CdSO4 (#63) was studied in r2SCAN with spin–orbit coupling, where its valence-band spin-splitting energy equals 0.00 meV, its spin-splitting parameter α of the valence band equals 0.00 eV Å, its spin-orbit-induced spin splitting in the conduction band equals 0.00 meV and its conduction-band spin-splitting constant α equals 0.00 eV Å.

KBiNO3Cl3 (#14) was studied in r2SCAN with spin–orbit coupling, where its valence-band spin-splitting energy equals 0.00 meV, its spin-splitting parameter α of the valence band equals 0.00 eV Å, its spin-orbit-induced spin splitting in the conduction band equals 0.00 meV and its conduction-band spin-splitting constant α equals 0.00 eV Å.

Within r2SCAN with spin–orbit coupling, trigonal silver fulminate (AgCNO) (#148) is found to have a valence-band spin-splitting energy of 0.00 meV, a spin-splitting parameter α of the valence band of 0.00 eV Å, a spin-orbit-induced spin splitting in the conduction band of 0.00 meV and a conduction-band spin-splitting constant α of 0.00 eV Å.

Zn4TlLi3F12 (#204) was studied in r2SCAN with spin–orbit coupling, where its valence-band spin-splitting energy equals 0.00 meV, its spin-splitting parameter α of the valence band equals 0.00 eV Å, its spin-orbit-induced spin splitting in the conduction band equals 0.00 meV and its conduction-band spin-splitting constant α equals 0.00 eV Å.